InGa2Al5P8 (Pm), neutral P vacancy (site 6 of 8), 32-atom cell by r²SCAN => maximum site-projected spin moment 0.098 Bohr magnetons